Computed values

According to rigid-ion Morse (force field), ordered Sn₀.₅Si₀.₅O₂ (space group I-4m2) has a bulk modulus of 206 GPa. At the CHGNet 0.3.0 (machine-learned potential) level, AgSbHf2O6 (space group R3) shows a bulk modulus of 89 GPa. According to DFT (PBE), KTlCl₂ (space group P-3m1) has a bulk modulus of 22 GPa. According to MACE-MPA-0 (machine-learned potential), Al2GaN3 (space group P3m1) has a bulk modulus of 174 GPa. At the PET-OMat-S (machine-learned potential) level, MnVAs₂ (space group P-3m1) shows a bulk modulus of 103 GPa. At the MACE-MPA-0+D3(BJ) (machine-learned potential) level, LaLuS₃ (space group P2₁/m) shows a bulk modulus of 55 GPa. According to r2SCAN meta-GGA, magnesium tin nitride (MgSnN₂) (space group R3m) has a bulk modulus of 129 GPa. According to PET-OMat-S (machine-learned potential), Ta5CrC3N3 (space group Imm2) has a bulk modulus of 289 GPa. At the PET-MAD-S 1.6 (machine-learned potential) level, K₂AgAs (space group P6₃/mmc) shows a bulk modulus of 17 GPa. According to MACE-MPA-0 (machine-learned potential), NaAu₃S₂ (space group Fd-3m) (remark: doubtful: the cell is unstable against strain in DFT) has a bulk modulus of 30 GPa. According to PET-MAD-S 1.6 (machine-learned potential), Rb4PCl (space group P-6m2) has a bulk modulus of 13 GPa. According to PET-OMat-S (machine-learned potential), Mn₆SSe₄Te (space group P3m1) has a bulk modulus of 44 GPa. At the PW91 level, B2 MgAu (space group Pm-3m) shows a bulk modulus of 83 GPa. According to MACE-MPA-0 (machine-learned potential), half-Heusler yttrium platinum bismuthide has a bulk modulus of 86 GPa. According to r2SCAN meta-GGA, InGa₂Al₃P₆ (space group P31m) has a bulk modulus of 86 GPa. At the PET-OMat-S (machine-learned potential) level, Mg₂CdCo₃O₆ (space group P3m1) shows a bulk modulus of 149 GPa. At the MACE-MPA-0 (machine-learned potential) level, MgCdZnS3 (space group P3m1) shows a bulk modulus of 57 GPa. According to PET-MAD-S 1.6 (machine-learned potential), ordered Cd₀.₅Hg₀.₅S (space group P4/mmm) (keeping the MgHgS₂ lattice) has a bulk modulus of 92 GPa. At the DFT (PBEsol) level, HfSnGe₂O₈ (space group Cmmm) shows a bulk modulus of 220 GPa. At the PET-OMat-S (machine-learned potential) level, VTiSi₂ (space group Pmmm) shows a bulk modulus of 147 GPa. According to DFT (PBEsol), GeSnO₃ (space group Pm-3m) has a bulk modulus of 157 GPa. At the PBEsol+D3 level, zinc silicon nitride (ZnSiN₂) (space group R3m) shows a bulk modulus of 189 GPa. According to DFT (PBE), ScBi₂AlO₆ (space group R3) has a bulk modulus of 140 GPa. At the DFT-LDA level, wurtzite GaSb (space group P63mc) shows a bulk modulus of 55 GPa. In experiments on GaSb (F-43m), the bulk modulus is 56 GPa (polycrystal, 298 K).